Compound  Symmetry  Method  Volume [Å³/atom]
Np$_3$CeS$_4$  Cmmm  DFT-r2SCAN  23
Cs4BaNp3O12  Im-3m  r2SCAN+U  18